DFT results

| formula | symmetry | system | functional | lattice parameter a [Å] | c [Å] | average bond length at the dopant site (8 nearest neighbors) [Å] | relative change in volume per atom [%] |
|---|---|---|---|---|---|---|---|
| LiCaUF8 | I-4, no. 82 | substitutional tungsten on the uranium site (W_U), 1/4 substitution | DFT (PBEsol) | 5.208 | 10.73 | 1.982 | -2.558 |